atomic B adsorbed on Rh(211) precovered with 11.2 B per nm², 1.78 nm² cell by rev-vdW-DF2 => minimum B(ads)-B(surf) bond distance 1.71 angstrom, nearest surface Rh distance from adsorbate B 2.09 angstrom